Calculated properties

According to RPBE, S replacing Al at the coincidence interface of RuAl(110) with O-terminated α-quartz SiO2(0001) (one impurity atom per 1.26 nm², near-coincidence match of 10:6 surface cells, in-plane rotation 0°, misfit accommodated by straining SiO2 1.1% and -1%) (remark: not checked against measurements; an idealized interface, with no sites tried inside the SiO2; the partner has distorted; the host has moments that may be an artifact; the interface was relaxed in a higher electronic state; the solute relaxes over 1 Å off that site) has a segregation energy from a substitutional site in bulk RuAl (negative if bound) (most stable site) of -1.55 eV.
According to RPBE, RuAl (CsCl prototype), Σ5 (210)[001] symmetric tilt GB, Cu on Ru site (solute concentration at the boundary of 1 atom/1.19 nm²) (remark: not checked against measurements) has a segregation energy from a substitutional site in bulk RuAl (negative if bound) (most stable site) of 0.00 eV.
According to r2SCAN meta-GGA, Mn substituting for Ru at the coincidence interface of RuAl(110) with Ta-terminated WC-type TaN(0001) (one impurity atom per 1.51 nm², near-coincidence match of 6:10 surface cells, in-plane rotation 24.7°, misfit accommodated by straining TaN 1.6% and -0.5%) (remark: not checked against measurements; an idealized interface, with no sites tried inside the TaN) has a segregation energy from a substitutional site in bulk RuAl (negative if bound) (most stable site) of 0.12 eV.
According to r2SCAN meta-GGA, Mn substituting for Al at the coincidence interface of RuAl(110) with Ti(0001) (substituting on the most open Al site, one solute atom per 1.26 nm², matched at 10:18 surface cells, rotated by 5.3°, Ti strained by -2.2% and -4.2%) (remark: not checked against measurements; an idealized interface, with no sites tried inside the Ti; a lower structure may exist; a lower, rearranged form isn't counted) has a segregation energy from a substitutional site in bulk RuAl (negative if bound) of 0.16 eV.